Calculated properties

compound; system; functional; remark; direct multiphonon capture cross-section at 300 K (electron capture at charge +2) [cm²]
4H-SiC; vacancy-sulfur pair (V_C–S_C), at the h site of C and the k site of C, spin moment 0 μB in charge state +2 and 1 μB in charge state +1; DD-r2SCAN + one-dimensional multiphonon theory with HSE06 coupling; "from an extrapolated curve; other routes probably dominate; such values missed their lab check badly, and real capture can be far faster"; 6.8e-20